{"formula": "NiTiLa2O6", "sg": "Fm-3m, No. 225", "xc": "r2SCAN+rVV10", "net magnetization [μ_B/atom]": 0.20}
{"formula": "Co3LiO6", "sg": "C2/m, No. 12", "xc": "GGA-PBE", "net magnetization [μ_B/atom]": 0.20}
{"formula": "Au3Mn", "sg": "Cmmm, No. 65", "xc": "PW91", "remark": "not the ground state", "net magnetization [μ_B/atom]": 1.06}
{"formula": "CoFeMo4B4", "sg": "P4/m, No. 83", "xc": "r2SCAN+rVV10", "net magnetization [μ_B/atom]": 0.35}